rev-vdW-DF2 run on AlH(N(CH₃)₃) on RuAl(100), Al termination finished: sum of net atomic Bader charges over the adsorbate = -0.40 e, ΔWF on adsorption, 1.07 nm² per adsorbate = -0.90 eV, top harmonic vibrational frequency of the adsorbed species = 3036 cm^-1